Compound & Symmetry & Case & Functional & Remark & Result \\
\hline
InGaZnO4 & P2/m & Sn on Ga's site next to interstitial F, with its cations ordered, net spin 1 μB at charge +1 and 0 μB at charge 0 & DD-r2SCAN & - & transition level above valence band (+1/0) 1.24 eV; transition level below conduction band (+1/0) 2.85 eV \\
O vacancy near the interface of amorphous Al$_{2}$O$_{3}$ on monolayer WSe$_{2}$ & - & 3-coordinated site (all Al) in amorphous Al$_{2}$O$_{3}$, 2.1 Å away from interface 1 & TASK & one site in one model; shallow levels aren't counted; a lower structure may be missing & stable charge across the gap of monolayer WSe2 2 e \\
zero-bias MIM junction of FE Hf$_{0.5}$Zr$_{0.5}$O$_{2}$(001) (Pca2_1) with Pd(110) on both sides & - & 8 cation layers, ordered cation arrangement, fcc palladium pseudomorphic to the film, single ferroelectric domain, abrupt junctions, P relative to centrosymmetric cubic fluorite & RPBE on r2SCAN+rVV10 geometries & the same calculation in r2SCAN+rVV10 missed its lab check; an electrode reconstructed; includes any change in the interface's bonding & change in the electron barrier on polarization switching (pointing away from the electrode minus toward it) -0.48 eV \\
GaSb & F$\bar{4}$3m, No. 216 & under equibiaxial tensile strain in the (111) plane, relaxed along the normal & DFT (r2SCAN) & - & distance between the Ga-Sb neighbours that the load stretches most (at 10% biaxial strain) 2.851 Å; distance between the Ga-Sb neighbours that the load stretches most (at 12% biaxial strain) 2.894 Å; distance between the Ga-Sb neighbours that the load stretches most (at 14% biaxial strain) 2.938 Å; distance between the Ga-Sb neighbours that the load stretches most (at 16% biaxial strain) 2.982 Å; distance between the Ga-Sb neighbours that the load stretches most (at 18% biaxial strain) 3.027 Å; distance between the Ga-Sb neighbours that the load stretches most (at 20% biaxial strain) 3.070 Å \\
rhombohedral BaTiO$_{3}$ & - & point defect Be$_{\mathrm{Ti}}$, chemical potentials referenced to the elemental phases & r2SCAN with HSE06 band edges & not checked against measurements & formation energy with Fermi level in mid gap 5.33 eV; most stable charge with Fermi level in mid gap -2 e \\
bilayer of a-Al$_{2}$O$_{3}$ on top of a-In$_{3}$GaZn$_{2}$O$_{8}$ & - & O atom (bonded to 1 H at 0.98 Å, 2 In at 2.11 to 2.26 Å and 1 Zn at 2.18 Å; bonded to the added H; 6.2 Å into the amorphous In3GaZn2O8 from the interface) at an O vacancy with added 2 H (charge +4; 6.8 Å into the amorphous In3GaZn2O8 from the interface) in a stack & HSE06 ΔSCF & atoms' shifts narrowly missed their lab check; one small model of the interface; includes a wider rearrangement of the stack; an unsure alignment; the passivant doesn't stay bonded at the defect; the defect has rebonded away from its first site & core-level O 1s binding-energy shift (relative to the same atom without the defect) 2.60 eV \\
bond scission of adsorbed Ni(PF$_{3}$)$_{2}$ that gives Ni(PF$_{3}$)* and PF$_{3}$* on the Al-terminated (10$\bar{1}$1) surface of Ni$_{2}$Al$_{3}$ & - & - & optB88-vdW//rev-vdW-DF2 & this method puts whole depositions too far uphill; an adsorbate has partly split & reaction energy (each species adsorbed separately) -0.48 eV \\
CH$_{3}$OH* → CH$_{3}$O* + H* on Cp-precovered Ru(10$\bar{1}$5) (1.8 Cp/nm²) & - & cell cross-section 1.69 nm^2 & harmonic transition-state theory on r2SCAN+rVV10//rev-vdW-DF2 & the same calculation in rev-vdW-DF2 missed its lab check on clean surfaces' barriers; any barrier to entering the layer is left out & log10 of the reaction probability per collision from the gas (300 °C, if the layer doesn't block it) -0.1 \\
second transition state in the aqueous oxidation of the Si-Si bond of SiH2-SiH2 in the ring SiH2(SiH2)5 (a cluster model of amorphous silicon) by H2O2 & - & 3 further explicit waters, etchant at 1 mol/L, multistep oxidation; at this point: Si-O forms, Si-Si breaks, O-O breaks and H transfer & B3LYP-D4/C-PCM & - & Si-Si distance (bond to the leaving group) 2.448 Å; magnitude of the imaginary frequency 434 cm-1 \\
initially clean α-Al$_{2}$O$_{3}$(1$\bar{1}$02) slab in which 4.1 oxygen atoms per nm² have each been exchanged for 2 Br & - & 1.22 nm^2 surface supercell & HSE06//r2SCAN+rVV10 & a rebuilt layer, which a real surface needn't reach & highest occupied level of the slab's upper half (relative to vacuum) -7.89 eV; lowest unoccupied level of the slab's upper half (relative to vacuum) -2.57 eV \\
wurtzite GaN & P63mc & Al on Ga's site next to Si on Ga's site, charge +1, atom: Si with 4 N at 1.78 to 1.79 Å, part of the defect & HSE06 ΔSCF on r2SCAN geometries & such values missed their lab check; the frozen core may make Si's shifts 10 to 20% too large & core-level Si 2p binding-energy shift (relative to Si on Ga's site at charge +1) 0.02 eV \\
the product complex of the gas-phase protolysis Hf(N(CH3)2)4 + (CH3)2NNH2 → Hf(CH3N(CH3)NH)(N(CH3)2)3 + HN(CH3)2 & - & singlet & ωB97X-D3(BJ) & - & Hf-N distance (bond that the reaction breaks) 2.51 Å; Hf-N Mayer bond order (bond that the reaction breaks) 0.29; H-N distance (bond that the reaction breaks) 3.15 Å; H-N Mayer bond order (bond that the reaction breaks) 0.00; Hf-N distance (bond that the reaction forms) 2.09 Å; Hf-N Mayer bond order (bond that the reaction forms) 1.12 \\
interstitial La in porous organosilicate glass (SiCOH) (methyl:Si ratio 2:3) & - & charge state q = +1, electron chemical potential at midgap, average over the cells' most stable sites & PBEsol on r2SCAN geometries & not checked against measurements; the glass is a bond-switching model & solution energy (against bulk La) -0.72 eV; solution energy (against a free La atom) -5.46 eV \\
otherwise clean AlN(10$\bar{1}$0) surface & - & reaction Ga(CH3)2* + H* → GaCH3* + CH4(g) (elimination from an adsorbed fragment; the group's CH3 leaves with the other site's H) at two bonded surface atoms (Al-H and N-Ga(CH3)2), periodic surface cell, 1.23 nm² & ωB97M-V//r2SCAN+rVV10 & not checked against measurements; the surface rearranged as it relaxed & reaction energy (to the separated products) 0.93 eV; reaction energy (to the adsorbed products, before desorption) 0.54 eV; desorption energy of the gaseous product 0.39 eV \\
rutile TiO$_{2}$ & P4$_{2}$/mnm, No. 136 & point defect Fe$_{\mathrm{Ti}}$, charge -1, spin 5/2, about D2h symmetry & PBEsol on HSE06 geometries & - & net spin on all the Fe atoms 3.95 electrons; net spin on all the O atoms 0.82 electrons; net spin on all the Ti atoms 0.24 electrons \\
MoO$_{2}$Br$_{2}$ adsorbate on Si-terminated Mo$_{3}$Si(110) bearing 7.4 Br atoms nm⁻² & - & cell cross-section 1.35 nm^2 & RPBE//rev-vdW-DF2 & the same calculation in rev-vdW-DF2 missed its lab check on clean surfaces & adsorption energy (negative if bound) 0.20 eV \\
wurtzite ZnO & P63mc & Tc on Zn's site, charge +3, spin 1, about C3v symmetry & r2SCAN on HSE06 geometries & - & net spin on all the O atoms 0.45 electrons; net spin on all the Tc atoms 1.48 electrons; net spin on all the Zn atoms 0.07 electrons \\
reaction Pt(acac)2(g) + Si2H6(g) → Pt(s) + 2 SiH3OC(CH3)(CHC(CH3)(O))(g) & - & acac: acetylacetonate & ωB97M-V with measured sublimation enthalpies & this method missed its lab check & reaction enthalpy at 298 K -2.80 eV \\
dissociation of adsorbed SiH$_{2}$Cl$_{2}$ into adsorbed SiHCl$_{2}$ and adsorbed H on Ni-terminated δ-Ni$_{2}$Si(100), axes ordered b < a < c, at a PF$_{3}$ precoverage of 2.9 nm⁻² & - & cell cross-section 1.05 nm^2 & harmonic transition-state theory on optB88-vdW//rev-vdW-DF2 & the same calculation in rev-vdW-DF2 missed its lab check on clean surfaces' barriers; the layer rearranges into a higher form than its reference, and a lower one may exist; it may split as it lands & log10 of the forward rate constant in s⁻¹ (200 °C) 12.8; log10 of the forward rate constant in s⁻¹ (300 °C) 12.9; log10 of the forward rate constant in s⁻¹ (400 °C) 13.0 \\
M-phase (P21/c) ZrO$_{2}$ (111) film with 6 layers of metal ions and vacuum on both sides & - & bare, 1 Ti replacing Zr per 49 Å² cell, dopants in the outermost cation layer of the film & r2SCAN+rVV10 & not checked against measurements & mean change on doping in the bond vectors of cation layer 1 (counted from the face near the dopants) 0.21 Å; mean change on doping in the bond vectors of cation layer 2 (counted from the face near the dopants) 0.06 Å; mean change on doping in the bond vectors of cation layer 3 (counted from the face near the dopants) 0.02 Å; mean change on doping in the bond vectors of cation layer 4 (counted from the face near the dopants) 0.01 Å; mean change on doping in the bond vectors of cation layer 5 (counted from the face near the dopants) 0.00 Å; mean change on doping in the bond vectors of cation layer 6 (counted from the face near the dopants) 0.00 Å \\
α-cristobalite SiO2(101) with 4.9 single silanols per nm² & - & band of the symmetric Ge-O stretch of OH bonded to Ge (one mode per cell) at the reacting site before the step Ge-O-H* + HfCl4 → Ge-O-HfCl3* + HCl (earlier: GeCl4 binds at O-H and loses Cl as HCl, then H2O replaces the grafted group's Cl with OH, releasing HCl (three times)), 1.6 nm² cell & r2SCAN+rVV10 & such values missed their lab check in r2SCAN+rVV10; less sure, as it couples to atoms that were held & harmonic wavenumber 705 cm-1; harmonic wavenumber with D in place of H 688 cm-1 \\
amorphous InGaO_x (In/Ga = 2/1) & - & O atom (bonded to 3 In and 1 Ga; 3.78 Å from the defect) at an O vacancy holding one H (charge +1; as H on metal; the missing O was bonded to 4 In; nearest metals In at 2.0 Å, In at 2.2 Å, In at 2.3 Å, In at 2.6 Å and In at 3.6 Å) & LAK on r2SCAN geometries & such values missed their lab check; a learned potential made the glass & quadrupole coupling C_Q of ¹⁷O -1.81 MHz \\
NiSi & Pnma, No. 62 & randomly distributed substitutional Ir on Ni sites, Ni-site fraction 6%, overall site fraction 3.1/100 & DFT (PBEsol) & - & density of states at the Fermi level 0.27 states/(eV atom) \\
wurtzite GaN with As on 4.17% of the anion sites & - & stress-free, Ga48N46As2 cell & HSE06 on r2SCAN+rVV10 geometries & this method missed its lab check & calculated band gap (counting any defect levels) 2.6 eV \\